First-principles data

Within PET-MAD-S 1.6+D3(BJ) (machine-learned potential), Al2NP [Pmc21] is found to have a Debye temperature (elastic) of 692.2 K.

Within SOGGA, AgGaZr2 [P4/mmm] is found to have a Debye temperature (elastic) of 304.8 K.

AlBaGaO4 [P1] was studied in SevenNet-0 (machine-learned potential), where its Debye temperature (elastic) equals 365.4 K.

Within DFT (PBEsol), NbW4Mo [C2/m] is found to have a Debye temperature (elastic) of 380.5 K.